First-principles data

pristine MgO (100) facet, surface Mg atom (bonded to 5 O, and to O of the adsorbate; 0.1 Å above the adsorbate-free surface's top heavy atom; one of 2 alike) beside intact adsorbed MoO2Cl2, coverage 0.71 per nm² by PBEsol ΔSCF on r2SCAN+rVV10 geometries (remark: its lab check passed, but had no case like this; its calibration, in a metal, may not carry over; a bond of the surface opens) → magnesium 2p3/2 ionisation energy referred to the adsorbate-free surface's vacuum level after calibration against a single measured line 53.69 eV